DFT results

formula; space group; system; method; remark; Seebeck coefficient (1e+18 cm⁻³ doping, 900 K) [uV/K]; Seebeck coefficient (1e+19 cm⁻³ doping, 900 K) [uV/K]; Seebeck coefficient (1e+20 cm⁻³ doping, 900 K) [uV/K]; Seebeck coefficient (1e+21 cm⁻³ doping, 900 K) [uV/K]
CaSnV2O8; #12; hole transport; r2SCAN + SOC; -; 776; 578; 381; 193
Nowotny–Juza lithium zinc nitride; -; hole transport; r2SCAN + SOC; The undoped crystal's own electrons and holes change the coefficient by 10 μV/K or more up to 10¹⁸ per cm³ at 900 K, and the second set's often at heavier doping and lower temperature too. Those values hang on the gap, and on giving electrons and holes the same relaxation time. r2SCAN usually makes a gap too narrow. HSE06 gives these bands a gap of 1.90 eV; 710; 560; 363; 176
Zr2Pd2InBi; I-42d; electrons; HSE06 + SOC; -; -172; -316; -278; -110
thallium(I) trithiocarbonate; #15; electrons as charge carriers; r2SCAN + SOC; -; -722; -525; -328; -140
YZnF5; #15; hole transport; r2SCAN + SOC; -; 767; 568; 370; 170
zirconium tritelluride; #11; hole transport; r2SCAN + SOC; The undoped crystal's own electrons and holes change the coefficient by 10 μV/K or more up to 10²¹ per cm³ at 300 K, up to 10²¹ at 600 K and up to 10²¹ at 900 K, and the second set's often at heavier doping and lower temperature too. Those values, of which some even have their sign reversed, hang on the overlap, and on giving electrons and holes the same relaxation time. r2SCAN can close a real gap. HSE06 gives these bands no gap; -46; -46; -48; -60
Cu2SnO3; Imm2; electrons; r2SCAN + SOC; The undoped crystal's own electrons and holes change the coefficient by 10 μV/K or more up to 10²¹ per cm³ at 300 K, up to 10²¹ at 600 K and up to 10²¹ at 900 K, and the second set's often at heavier doping and lower temperature too. Those values hang on the overlap, and on giving electrons and holes the same relaxation time. r2SCAN can close a real gap. HSE06 gives these bands no gap; -26; -26; -31; -65
CsCl-type TiFe; -; hole transport; HSE06 + SOC; -; 10; 10; 10; 15